[rev-vdW-DF2] Q³ α-cristobalite SiO2(101) surface (4.9 SiOH nm⁻²), band of the Si-O stretch of OH bonded to Hf and Si (one mode per cell) at the reacting site before the step O-HfCl3* + O → O-HfOCl2* + Cl (earlier: HfCl4 binds at O-H and loses Cl as HCl), 1.6 nm² surface cell (remark: not checked against measurements; less sure, as it couples to atoms that were held): surface-normal component of the infrared intensity per cell = 30 km/mol
[rev-vdW-DF2] H–Si(100)(2×1) with one Si–H bond per dimer atom, band of the antisymmetric deformation of CH3 bonded to O (4 modes per cell) at the reacting site after the step Si-H* + SiPh(OMe)3 → Si-SiPh(OMe)2* + MeOH, 1.2 nm² surface cell (remark: not checked against measurements; the product may have lower forms): surface-normal component of the infrared intensity per cell = 4.4 km/mol